Calculated properties

Sn3PtS6Se2 (space group C2/m) | LDA (remark: doubtful: it includes the strain energy of another functional's geometry) | formation energy -0.52 eV per atom
trigonal Ni5AgIn9 (space group P31m, no. 157) | HSE06 | formation energy -0.21 eV per atom
Sr4OSe3 (space group P4/mmm) | SevenNet-0 (machine-learned potential) | formation energy -2.09 eV per atom
orthorhombic FeCo2Pt5 (space group Imma, no. 74) | PBEsol | formation energy -0.11 eV per atom
monoclinic HfTiZr2S8 (space group C2, no. 5) | r²SCAN (remark: doubtful: it includes the strain energy of another functional's geometry) | formation energy -1.72 eV per atom
rhombohedral Mo2ZnC (space group R3m, no. 160) | RPA@r2SCAN | formation energy -0.04 eV per atom
hexagonal PtIr3Ge2 (space group P-6m2, no. 187) | LAK (remark: doubtful: it includes the strain energy of another functional's geometry) | formation energy 0.00 eV per atom
HfAuZn4 (space group P6/mmm) | OFR2 | formation energy -0.23 eV per atom
rhombohedral CdZn3S3Te (space group R3m, no. 160) | PET-OMat-S (machine-learned potential) | formation energy -0.64 eV per atom
orthorhombic La4In5Se13 (space group Pbam, no. 55) | SevenNet-0 (machine-learned potential) | formation energy -1.21 eV per atom
Ti4C2TeSe (space group P-6m2) | SevenNet-l3i5 (machine-learned potential) | formation energy -0.93 eV per atom
cubic RhLi7 (space group Fm-3m, no. 225) | HSE06 | formation energy -0.04 eV per atom
Hf6GaSi (space group P-6m2) | r²SCAN | formation energy -0.26 eV per atom
monoclinic WPtS2Se2 (space group Pm, no. 6) | OFR2 (remark: doubtful: it includes the strain energy of another functional's geometry) | formation energy -0.31 eV per atom
rhombohedral Mn2Sb3 (space group R-3c, no. 167) | HSE06 (remark: doubtful: it includes the strain energy of another functional's geometry) | formation energy 0.23 eV per atom
monoclinic Fe2Li6CuAg (space group Cm, no. 8) | LDA (remark: doubtful: it includes the strain energy of another functional's geometry) | formation energy 0.18 eV per atom
tetragonal Sc2PdAl4Ge2 (space group I4/mmm, no. 139) | MS-B86bl (remark: doubtful: it includes the strain energy of another functional's geometry) | formation energy -0.62 eV per atom
orthorhombic Fe5Ga3 (space group Cmmm, no. 65) | LDA (remark: doubtful: it includes the strain energy of another functional's geometry) | formation energy -0.13 eV per atom
trigonal Sn2ZrSeTe5 (space group P3m1, no. 156) | r2SCAN+D3(BJ) | formation energy -0.48 eV per atom
Sc4ZnCuGa2 (space group P4/mmm) | r2SCAN-L (remark: doubtful: it includes the strain energy of another functional's geometry) | formation energy -0.50 eV per atom
TaCoGa2 (space group Cmcm) | PET-OMat-S (machine-learned potential) | formation energy -0.21 eV per atom
tetragonal Y6In3O2 (space group I4/mmm, no. 139) | r²SCAN | formation energy -1.51 eV per atom
monoclinic Ga2Al4P5As (space group Cm, no. 8) | PET-MAD-S 1.6 (machine-learned potential) | formation energy -0.64 eV per atom
orthorhombic ZrCrAs (space group Pnma, no. 62) | HSE06 | formation energy -0.85 eV per atom
hexagonal ZrAuGa (space group P6_3/mmc, no. 194) | PBEsol | formation energy -0.64 eV per atom
orthorhombic KHg2F5 (space group Immm, no. 71) | vdW-DF-cx | formation energy -2.04 eV per atom
orthorhombic TiTaNi2Al4 (space group Pmm2, no. 25) | HSE06 | formation energy -0.35 eV per atom
tetragonal MnZn2 (space group P4/mmm, no. 123) | PBEsol (remark: not the ground state) | formation energy 0.25 eV per atom
Be3HgZn3Te7 (space group R3m) | SevenNet-0 (machine-learned potential) | formation energy -0.36 eV per atom
Zr3CoPd2Ge3 (space group Amm2) | WC (remark: doubtful: it includes the strain energy of another functional's geometry) | formation energy -0.86 eV per atom
TaCoNiTi (space group F-43m) | r²SCAN | formation energy -0.22 eV per atom
monoclinic Pb2Te5 (space group C2/m, no. 12) | LAK (remark: doubtful: it includes the strain energy of another functional's geometry) | formation energy -0.15 eV per atom